Task: estimate the r2SCAN result for intermetallic WPd₆Ag (space group P4/mmm).
Answer: partial DOS of W 5d states at EF per eV and W atom 0.73, partial DOS of Pd 4d states at EF per eV and Pd atom 0.21 and partial DOS of Ag 4d states at EF per eV and Ag atom 0.13

Task: estimate the r2SCAN result for intermetallic YZr (space group Cmcm).
Answer: compression modulus 59 GPa

Task: estimate the r2SCAN result for MgPd5Zn6 (space group Immm).
Answer: closest Pd–Zn contact distance 2.58 angstrom and closest Mg–Pd contact distance 2.73 angstrom

Q: What does r2SCAN give for barium protactinium iridium oxide (Ba₄PaIr₃O₁₂) (space group R3̄m)?
A: The computed band gap Eg is 0.77 eV.